DFT results

With CCSD(T)//ωB97X-D3(BJ), we obtain for the MgCl⁺ + H + 2e⁻ channel in electron ionization of gaseous MgHCl (remark: not checked against measurements) a thermochemical threshold E_th(0 K) of 10.65 eV.
With HSE06, we obtain for Al on Pt's site in a stack of amorphous HfO2 between Pt(111) electrodes (outermost electrode layer at interface 1, site coordinated by 1 O + 9 Pt, 9.9×10¹³ cm⁻²) (remark: one site in one model; run without spin; a hybrid's energy for a metal is a doubtful reference; not checked against measurements) a formation energy at the electrode's Fermi level (against fcc Al and fcc Pt) of -3.17 eV.